Computed values

Calculations on CoCuAl [I4mm] ([100] axis strained uniaxially by +0.75%) with LAK yield a density of states within about 0.2 eV of the Fermi level of 0.435 states/eV per atom and a mean Fermi velocity of 4.381 10⁵ m/s. Calculations on TlCuO2 [P6_3/mmc] with AM05 yield a density of states within about 0.2 eV of the Fermi level of 0.698 states/eV per atom. With HSE06 hybrid DFT, we obtain for Rh4CuAl5 [P4/mmm] a density of states within about 0.2 eV of the Fermi level of 0.155 states/eV per atom. Calculations on Co3Cu3Sn2 [Pmmm] ([010] axis strained uniaxially by +1%) with DFT (PBEsol) yield a density of states within about 0.2 eV of the Fermi level of 0.992 states/eV per atom, a spin polarisation near the Fermi level of -44.67 %, a largest spin moment on one atom of 0.865 μB, an energy relative to the unstrained cell of 0.483 meV/atom and a uniaxial stress, positive in tension of 1.015 GPa. With MS-B86bl, we obtain for rock-salt TaC [Fm-3m] (under biaxial strain of -3.6% in the (111) plane) a density of states within about 0.2 eV of the Fermi level of 0.288 states/eV per atom, a mean Fermi velocity of 10.13 10⁵ m/s, an energy relative to the unstrained cell of 63.04 meV/atom and a mean in-plane stress, positive in tension of -26.39 GPa. With DFT-LDA, we obtain for BaFe2Si [P6_3/mmc] a density of states within about 0.2 eV of the Fermi level of 0.829 states/eV per atom, a spin polarisation near the Fermi level of 45.99 % and a largest spin moment on one atom of 0.742 μB. Calculations on TiMo4Al [C2/m] with r²SCAN-L yield a density of states within about 0.2 eV of the Fermi level of 0.815 states/eV per atom. With r2SCAN meta-GGA, we obtain for CrPd6Au2 [C2/m] a density of states within about 0.2 eV of the Fermi level of 1.113 states/eV per atom, a spin polarisation near the Fermi level of 41.79 % and a largest spin moment on one atom of 3.554 μB. Calculations on AuCo4NiSn2 [Amm2] with EV93 yield a density of states within about 0.2 eV of the Fermi level of 0.908 states/eV per atom, a spin polarisation near the Fermi level of -40.25 % and a largest spin moment on one atom of 1.067 μB. With r2SCAN meta-GGA, we obtain for CoNi2Si4 [R-3m] a density of states within about 0.2 eV of the Fermi level of 0.371 states/eV per atom. With r²SCAN+rVV10, we obtain for Y2PdAu3Ga4 [P-4m2] (in the Y2PdCu3Ga4 lattice) a density of states within about 0.2 eV of the Fermi level of 0.413 states/eV per atom. With TPSS, we obtain for VZrCN [R3m] a density of states within about 0.2 eV of the Fermi level of 0.454 states/eV per atom and a mean Fermi velocity of 3.977 10⁵ m/s.